Calculated properties

With GGA-PBEsol, we obtain for the band of the Si-O stretch of OH bonded to Si (the lower in wavenumber of 2 such; 5 modes per cell) on α-quartz SiO2(10-10) with a vicinal OH density of 7.6 per nm² (computational cell 1.3 nm² in area) (remark: not checked against measurements) an infrared intensity I_⊥ (per cell, field perpendicular to the surface plane) of 8.7 km/mol.
Calculations on the reaction NiCl2(N2H4)* → NiCl2(N2H4)(g) at the added Ni atom (originally bonded to 3 Ni) on Ni(111) with an adatom (1.30 nm² cell) with RPBE//r²SCAN+rVV10 (remark: not checked against measurements; a state may be metastable) yield an energy cost of releasing the etch product from the surface into the gas phase of 1.49 eV.
With rev-vdW-DF2, we obtain for the band of the bend of CH bonded to two C and two Mo (mixed with the bend of CH bonded to two C and Mo; skeletal bend at CH bonded to two C and two Mo; the highest in wavenumber of 3 such; one mode per cell) at the reacting site after the step aniline → NHPh* + H* (aniline dissociates at a bond to H) on bare Mo(110) (1.1 nm² cell) (remark: such values missed their lab check in r2SCAN+rVV10; the product may have lower forms) a harmonic vibrational wavenumber ν̃ of 962 cm-1.
With r²SCAN+rVV10, we obtain for antiparallel bilayer CdI2 sliding from AbC AcB to AbC BaC stacking (sites labeled bottom to top, uppercase for anions and lowercase for cations) (remark: not checked against measurements) a 2D elastic stiffness constant C11 of the monolayer of 30.3 N/m and a 2D elastic stiffness constant C12 of the monolayer of 10.2 N/m.
Calculations on Si-Si bond cleavage in Si(OH)3-Si(SiH3)3 (a cluster model of silicon) by F⁻ in aqueous solution (3 additional explicit water molecules, 1 M etchant, associative mechanism) with ωB97M-V/SMD//B3LYP-D4 (remark: this method missed its lab check; the change with temperature is unreliable) yield an effective activation Gibbs energy at 80 °C (maximum rise above the lowest preceding minimum, reactants included) of 53.2 kJ mol⁻¹ and a base-10 logarithm of the per-bond Eyring rate in s⁻¹ at 80 °C and an etchant concentration of 1 mol L⁻¹ of 5.0.
Calculations on O2 adsorbed on bare WC(0001), ending in W (coverage 1.14 per nm², intact) with rev-vdW-DF2 (remark: at best metastable, as a reacted form is lower in r2SCAN+rVV10) yield a shortest bond from adsorbate O to surface W of 1.87 Å.
With r²SCAN, we obtain for an O atom (bonded to 2 Ga and 1 Zn; 3.41 Å from the defect) at interstitial H (charge +1; as a hydroxyl; nearest metals Ga at 2.4 Å, Zn at 2.6 Å, Zn at 2.9 Å, Ga at 3.2 Å and Zn at 3.2 Å) in amorphous ternary oxide containing gallium and zinc in a mole ratio of 1 to 1 (remark: such values missed their lab check; a learned potential made the glass; includes a lasting rearrangement of the glass) an oxygen-17 quadrupolar coupling C_Q of 5.48 MHz and an EFG asymmetry parameter η of 0.53.
With DFT-LDA, we obtain for α-In2Se3-structured In2S3 bilayer, back to back with the fourfold sides outermost, AbBcA BaCcB → AbBcA CbAaC sliding (under a normal load of 1 GPa, stacking sequence read from the bottom, uppercase = anion) (remark: the same calculation in r2SCAN+rVV10 missed its lab check; a layer's own planes slip at some shifts, so it may keep its form only by symmetry) a shear DW width (FK model) of 2.63 nm.
With ωB97M-V//ωB97X-D3(BJ), we obtain for the gas-phase dissociative ionization e⁻ + TeMe(NEt2) → Te(NEt2)⁺ + CH3 + 2 e⁻ (remark: not checked against measurements; a ground state's spin is unsure; spin-contaminated) a 0 K thermochemical limit for the reaction of 9.39 eV.
Calculations on thermal ALD of Rh on Rh(100) using CpRh(butadiene) followed by HCOOH (doses: 10 Pa for 2 s then 100 Pa for 10 s, with 5 s purges) with a mean-field microkinetic model on optB88-vdW//rev-vdW-DF2 (worse than guessing on published processes) (remark: this model missed its lab check; the precursor already loosens a ligand as it lands; the model has no sink for the precursor's carbon, so any that stays limits growth; saturation is unsure, as dense layers rebuild the surface; no growth of Rh, with solid C favoured; that may be false, as this functional puts deposition too far uphill) yield a net Rh loading per cycle at T = 100 °C of 0.031 atoms/nm², a net Rh loading per cycle at T = 200 °C of 0.00 atoms/nm² and a net Rh loading per cycle at T = 300 °C of 0.00 atoms/nm².
Calculations on the first intermediate in the aqueous cleavage of the Si-Si bond of Si(SiH3)2F-SiH3 (a cluster model of silicon) by F⁻ with NH4⁺ (3 further explicit waters, etchant at 1 mol/L, its parts already together, associative path; at this point: adduct) with ωB97M-V/SMD//B3LYP-D4 yield a bond order (Wiberg) of the Si–Si linkage to the departing fragment of 0.96, a partial charge on the central Si from IAO population analysis of 0.58 e and a net atomic charge of the leaving Si from IAO population analysis of 0.38 e.
With PBEsol on HSE06 geometries, we obtain for the Ti-F pair (TiZr–FO) in baddeleyite (ZrO2) (charge 0, spin 1/2, on the O site with 3 Zr at a mean 2.09 Å, about C1 symmetry, nucleus: Zr with 7 O at 2.07 to 2.26 Å, 3.41 Å from the atom with the most spin) (remark: hardly checked against measurements for such a metal; the isotropic part is numerically unsure by about 3 MHz; the isotropic part lacks core polarization) an isotropic hyperfine parameter a for zirconium-91 of -3.85 MHz.
With PW6B95-D3(BJ)//ωB97X-D3(BJ), we obtain for the product complex of the gas-phase protolysis Hf(N(CH3)2)3Cp + HI → Hf(N(CH3)2)2CpI + HN(CH3)2 (singlet) (remark: not checked against measurements) a relative enthalpy ΔH at 298 K (isolated reactants taken as zero) of -148.4 kJ mol⁻¹.
Calculations on the band of the Si-H stretch of SiH2 bonded to two O (the lower in wavenumber of 2 such; one mode per cell) at the reacting site after the step O-H* + O-SiH2(NHtBu)* → (O)2SiH2* + tBuNH2 (earlier: SiH2(NHtBu)2 binds at O-H and loses NHtBu as tBuNH2) on amorphous InGaZnO4 with 6.9 OH/nm² (computational cell 1.2 nm² in area) with GGA-PBEsol (remark: not checked against measurements; one small patch, and a learned potential made the glass; the product may have lower forms) yield an infrared intensity I_⊥ (per cell, field perpendicular to the surface plane) of 11 km/mol.
Calculations on I in an interstitial position (I_i) in HfN [Fm-3m] (host N forced off its site and replaced there by I, exposed to 1 bar HI + 1 bar H2, compound formation suppressed) with r²SCAN+rVV10 on rescaled r²SCAN geometries (remark: not checked against measurements; the lowest interstitial has a host atom off its site, which may take a high barrier to reach; the small cell strains the interstitial, raising its energy) yield a log₁₀ solubility of I (I/host atomic ratio) at 100 °C of -197.3, a log₁₀ solubility of I (I/host atomic ratio) at 400 °C of -111.5 and a log₁₀ solubility of I (I/host atomic ratio) at 800 °C of -71.7.
Calculations on a Si atom (bonded to 3 O at 1.63 to 1.65 Å and 1 N at 1.69 Å; bonded to the added N; 2.9 Å into the amorphous SiO2 from the electrode's outer plane) at interstitial N (2.0 Å into the amorphous SiO2 from the electrode's outer plane) in a stack of TaN(001)/a-SiO2/TaN(001) stack with 4.0 extra O atoms per nm² with PBEsol ΔSCF on r²SCAN geometries (remark: atoms' shifts narrowly missed their lab check; one small model of the interface; atoms move off their sites; the shift's zero is unsure by a few tenths of an eV; the frozen core made Si's shifts 12% too large in test molecules) yield a Si 2p CLS vs. the mean BE 3–5.5 Å from the metal in defect-free a-SiO2 of -1.48 eV, a Si 2p binding energy shift due to initial-state effects, taking as reference the mean line 3 to 5.5 Å from the metal in the defect-free amorphous SiO2 layer of -0.66 eV and a final-state term of ΔE_B(Si 2p) relative to the mean E_B at 3–5.5 Å from the metal in defect-free amorphous SiO2 of -0.82 eV.